Calculated properties

[CCSD(T)//ωB97X-D3(BJ)] the gas-phase ion-pair formation e⁻ + GeH3(OSiMe3) → GeH3⁻ + OSiMe3⁺ (rearranged) + e⁻ (remark: not checked against measurements): thermochemical threshold energy at 0 K = 8.93 eV
[PBEsol] Ti45N30O25 as a non-crystalline solid, amorphized by a melt-quench cycle (remark: a learned potential made the glass): shortest distance from O to the nearest O = 2.38 Å, shortest distance from O to the nearest N = 2.37 Å, shortest distance from O to the nearest Ti = 1.80 Å, shortest distance from N to the nearest N = 2.46 Å, shortest distance from N to the nearest Ti = 1.81 Å, shortest distance from Ti to the nearest Ti = 2.55 Å